Calculated properties

Ag2S4SiZn in Pc; r2SCAN meta-GGA; F_vib(50 K) 39 meV per atom; F_vib(100 K) 34 meV per atom; F_vib(200 K) 14 meV per atom; F_vib(298 K) -15 meV per atom; F_vib(600 K) -146 meV per atom; F_vib(1000 K) -378 meV per atom
Ba5O9Rh2 in P321; r2SCAN meta-GGA; F_vib(50 K) 47 meV per atom; F_vib(100 K) 44 meV per atom; F_vib(200 K) 29 meV per atom; F_vib(298 K) 5 meV per atom; F_vib(600 K) -108 meV per atom; F_vib(1000 K) -315 meV per atom
silver indium sulfide (AgInS2) in R-3m; r2SCAN meta-GGA; F_vib(50 K) 31 meV per atom; F_vib(100 K) 25 meV per atom; F_vib(200 K) 2 meV per atom; F_vib(298 K) -31 meV per atom; F_vib(600 K) -176 meV per atom; F_vib(1000 K) -427 meV per atom
Ag2SnTeS2 in Cmc21; r²SCAN+rVV10; F_vib(50 K) 24 meV per atom; F_vib(100 K) 16 meV per atom; F_vib(200 K) -13 meV per atom; F_vib(298 K) -53 meV per atom; F_vib(600 K) -219 meV per atom; F_vib(1000 K) -498 meV per atom
AuK2O4P in P2_1/m; r2SCAN meta-GGA; F_vib(50 K) 67 meV per atom; F_vib(100 K) 63 meV per atom; F_vib(200 K) 48 meV per atom; F_vib(298 K) 24 meV per atom; F_vib(600 K) -83 meV per atom; F_vib(1000 K) -280 meV per atom
ZrAu3 in Pmmn; r2SCAN meta-GGA; F_vib(50 K) 18 meV per atom; F_vib(100 K) 11 meV per atom; F_vib(200 K) -18 meV per atom; F_vib(298 K) -59 meV per atom; F_vib(600 K) -229 meV per atom; F_vib(1000 K) -514 meV per atom
In2Rb4S5 in P-1; r²SCAN+rVV10; F_vib(50 K) 24 meV per atom; F_vib(100 K) 17 meV per atom; F_vib(200 K) -10 meV per atom; F_vib(298 K) -48 meV per atom; F_vib(600 K) -209 meV per atom; F_vib(1000 K) -481 meV per atom
B2Fe5 in Cmmm; r2SCAN meta-GGA; F_vib(50 K) 64 meV per atom; F_vib(100 K) 63 meV per atom; F_vib(200 K) 55 meV per atom; F_vib(298 K) 39 meV per atom; F_vib(600 K) -45 meV per atom; F_vib(1000 K) -213 meV per atom